Computed values

At the DFT (PBEsol) level, Al2GaP2As (space group Cm) shows an enthalpy of formation of -0.47 eV atom⁻¹.